First-principles data

| Formula | Space group | Theory | Result |
|---|---|---|---|
| Na7TlCl8 | R-3m | r2SCAN+rVV10 | volume 23 Å³ per atom |
| monoclinic Pt7 Sc3 Si4(112) surface | C2/m, #12 | the study of adsorption in HSE06 (starting from r2SCAN's structures) | adsorption energy of H by HSE06 -0.49 eV; adsorption energy of S by HSE06 -1.53 eV; adsorption energy of H less that of S by HSE06 1.05 eV |
| monoclinic Ca1 F1 Na1 O4 Si1 Sr1 | P21/c, #14 | HSE | computed least direct gap 5.98 eV |
| hexagonal C3 Re4 W1 | P-6m2, #187 | GGA-PBEsol | bulk modulus 424 GPa |